DFT results

## Mg3 Sc2 Y3 (Immm, orthorhombic)
DFT-r2SCAN results
field gradient Vzz (Sc): -0.78 ×10²¹ V/m²
field gradient's asymmetry (Sc): 0.98
quadrupole coupling size (Sc): 4.17 MHz
highest NQR line (Sc): 0.800 MHz